| Formula | Space group | System | Functional | Remark | Result |
|---|---|---|---|---|---|
| Al3B3N3P2Sb | P31m, #157 | - | evGW0@PBEsol | - | theoretical smallest direct gap 1.406 eV; median energy of the optical transitions 6.493 eV |
| H6NiPb | R-3m, #166 | (10-10) biaxial strain, ε = +2.4% | HSE06 | - | theoretical smallest direct gap 3.081 eV; energy relative to the unstrained cell 2.277 meV/atom; mean in-plane stress, positive in tension 1.879 GPa |
| Hg2MgS3 | Cc, #9 | - | CAM-B3LYP | - | theoretical smallest direct gap 4.181 eV |
| Cd2HgS2Se | R3m, #160 | at the lattice parameters of HgZn2S2Se | SCAN0 | - | theoretical smallest direct gap 2.026 eV |
| B4P5Sc | I-4, #82 | - | PBEsol | - | theoretical smallest direct gap 1.437 eV |
| HgSeTe4Zn4 | P1, #1 | +2.4% biaxial (001) strain at constant perpendicular cell length | vdW-DF-cx | - | theoretical smallest direct gap 0.579 eV |
| AsC2Cl4N3 | Cmcm, #63 | - | rVV10 | - | theoretical smallest direct gap 2.381 eV |
| C4H7N3S2 | P2_1/c, #14 | - | rMS-RPBEl | doubtful: the cells may differ in a second way, such as a distortion that only some of them made, so their differences needn't come from the stated change | theoretical smallest direct gap 1.951 eV |